Simulation summary

DFT-PBE predicts that ordered LiIn₀.₅Al₀.₅Te₂ (I-4, #82) has a computed direct gap E_g,dir of 1.937 eV.
HSEsol gives Zr2S3Se (P3m1) a computed direct gap E_g,dir of 1.773 eV.
DFT-PBE predicts that Al2AsP (R3m) has a computed direct gap E_g,dir of 2.107 eV.
GW (G0W0@PBE) gives GaBNP (P3m1) a computed direct gap E_g,dir of 1.334 eV.